Cr(SH)S in R3m by r²SCAN+rVV10 => hole mass in the heaviest direction 17.99 mₑ, holes' distance to the next band at their edge 0.10 eV, electrons' least distance to the next band, among the states near their edge 0.59 eV, holes' least distance to the next band, among the states near their edge 0.00 eV
SmCrSe₃ in #62 by r2SCAN meta-GGA => hole mass in the heaviest direction 2.42 mₑ, holes' distance to the next band at their edge 0.25 eV, electrons' least distance to the next band, among the states near their edge 0.35 eV, holes' least distance to the next band, among the states near their edge 0.00 eV, distance from the electrons' edge to the other spin's 0.00 eV, distance from the holes' edge to the other spin's 0.00 eV
Lu3InGe4O14 in R-3m by r2SCAN meta-GGA => hole mass in the heaviest direction 2.49 mₑ, holes' distance to the next band at their edge 0.19 eV, electrons' least distance to the next band, among the states near their edge 1.55 eV, holes' least distance to the next band, among the states near their edge 0.03 eV, distance from the electrons' edge to the other spin's 0.00 eV, distance from the holes' edge to the other spin's 0.00 eV
BaMn₂As₂ in #139 by r²SCAN+rVV10 => hole mass in the heaviest direction 1.88 mₑ, holes' distance to the next band at their edge 0.21 eV, electrons' least distance to the next band, among the states near their edge 0.05 eV, holes' least distance to the next band, among the states near their edge 0.11 eV, distance from the electrons' edge to the other spin's 0.00 eV, distance from the holes' edge to the other spin's 0.00 eV
SrAg2GeS4 in I222 by r²SCAN+rVV10 => hole mass in the heaviest direction 0.89 mₑ, holes' distance to the next band at their edge 1.96 eV, electrons' least distance to the next band, among the states near their edge 1.41 eV, holes' least distance to the next band, among the states near their edge 1.81 eV, greatest mass of either carrier in any direction 0.89 mₑ
emplectite BiCuS₂ by r²SCAN+D4 => hole mass in the heaviest direction 3.94 mₑ, holes' distance to the next band at their edge 0.05 eV, complexity factor of the holes 1.8
LiAg₃O₂ in #72 by r2SCAN meta-GGA => hole mass in the heaviest direction 3.175 mₑ, least vertical distance from the holes' band to the next, near its edge 0.26 eV
Rb₂AuScI₆ in #225 by r²SCAN+rVV10 => hole mass in the heaviest direction 0.60 mₑ, holes' distance to the next band at their edge 0.00 eV, electrons' least distance to the next band, among the states near their edge 0.64 eV, holes' least distance to the next band, among the states near their edge 0.00 eV
AlCrTe₂ in #122 by r²SCAN+rVV10 => hole mass in the heaviest direction 4.23 mₑ, holes' distance to the next band at their edge 0.31 eV, electrons' least distance to the next band, among the states near their edge 0.22 eV, holes' least distance to the next band, among the states near their edge 0.00 eV
cubic spinel Zn2GeO4 in Fd-3m by r2SCAN meta-GGA => hole mass in the heaviest direction 2.31 mₑ, holes' distance to the next band at their edge 0.00 eV, electrons' least distance to the next band, among the states near their edge 1.88 eV, holes' least distance to the next band, among the states near their edge 0.00 eV
BaTeO₃ in #160 by DFT (PBE) => hole mass in the heaviest direction 0.30 mₑ, density-of-states mass of the holes 0.25 mₑ, holes' distance to the next band at their edge 2.16 eV, holes' least distance to the next band, among the states near their edge 2.07 eV
SrSi₆N₈ in #44 by r2SCAN meta-GGA => hole mass in the heaviest direction 7.15 mₑ, holes' distance to the next band at their edge 0.65 eV, electrons' least distance to the next band, among the states near their edge 1.21 eV, holes' least distance to the next band, among the states near their edge 0.43 eV, distance from the electrons' edge to the other spin's 0.00 eV, distance from the holes' edge to the other spin's 0.00 eV
CaFe2O4-type SrIn₂O₄ by r2SCAN meta-GGA => hole mass in the heaviest direction 8.84 mₑ, holes' distance to the next band at their edge 0.01 eV, electrons' least distance to the next band, among the states near their edge 1.58 eV, holes' least distance to the next band, among the states near their edge 0.00 eV, distance from the electrons' edge to the other spin's 0.00 eV, distance from the holes' edge to the other spin's 0.00 eV
InGa2Se2S in Cm by r²SCAN+rVV10 => hole mass in the heaviest direction 2.10 mₑ, holes' distance to the next band at their edge 1.29 eV, electrons' least distance to the next band, among the states near their edge 0.66 eV, holes' least distance to the next band, among the states near their edge 1.19 eV, mean electron mass within the layers 0.16 mₑ
zinc-blende CdS in F-43m by r2SCAN meta-GGA => hole mass in the heaviest direction 0.88 mₑ, holes' distance to the next band at their edge 0.00 eV, least vertical distance from the electrons' band to the next, near its edge 5.00 eV, holes' least distance to the next band, among the states near their edge 0.00 eV; vs lab value: CdS (P63mc): hole mass 0.8 m_e (density-of-states)
BiIrTe in #29 by r2SCAN meta-GGA => hole mass in the heaviest direction 0.49 mₑ, holes' distance to the next band at their edge 0.68 eV, electrons' least distance to the next band, among the states near their edge 0.00 eV, holes' least distance to the next band, among the states near their edge 0.32 eV, complexity factor of the electrons in r2SCAN 2.5